Calculated properties

formula, space group, system, theory, remark, result, experimental value
antifluorite magnesium germanide, -, "(111) slab, 14.8 Å film", PW91, -, ionization energy 3.31 eV, -
ordered Hf0.5Zr0.5C, P4/mmm, "(110) slab, 11.6 Å film", PBEsol, -, work function 4.20 eV, -
ZrTi4N5, I4/m, "V substituting for Ti, 1 in 16", r²SCAN, doubtful: it includes the strain energy of another functional's geometry, substitution energy 1.63 eV, -
alpha-quartz silica, P3221, -, HSE06@PBE, -, calculated bandgap energy 7.53 eV, "band gap 9.0 eV (quartz, approximate)"
ordered In0.5Ga0.5P0.25Sb0.75, Cm, -, LAK, doubtful: it includes the strain energy of another functional's geometry, "energy of mixing ΔE_mix (reference states: In4PSb3 and Ga4PSb3, both in space group Cm) 28.44 meV atom⁻¹", -
α-germanium nitride, -, "C(N) center (site 2 of 4), 1 in 16", PBE, -, highest spin magnetic moment among all atomic sites 0.248 Bohr magnetons, -
TiNbInC, P-6m2, "(11-20) surface, 7.9 Å film", PBE, -, surface formation energy 2.15 J m⁻², -
Ga3Sb2P, Imm2, "(010) slab, 12.5 Å film", PBE+D3(BJ), -, surface formation energy 0.68 J m⁻², -
MnCrAl2O4Cl4, Fmm2, "2D sheet, 2 layers", rVV10, -, average nearest-neighbor distance 2.049 Å; vertical distance between the top and bottom atoms 12.93 Å; mean layer spacing 7.797 Å, -
simple cubic Ge, Pm-3m, "(111) surface, 7.7 Å film", WC, -, surface formation energy 0.80 J m⁻², "Ge (Fd-3m): surface energy 1.06 J/m² ((111) face, specific surface energy of cleavage plane, near liquid nitrogen temperature)"
2H-tungsten ditelluride, P63/mmc, "2D sheet, 2 layers", rev-vdW-DF2, -, cleaving energy 0.38 J m⁻², -
Ni3In2Bi2, C2/m, "(001) slab, 5.1 Å film", MACE-MPA-0 (machine-learned potential), -, surface formation energy 0.30 J m⁻², -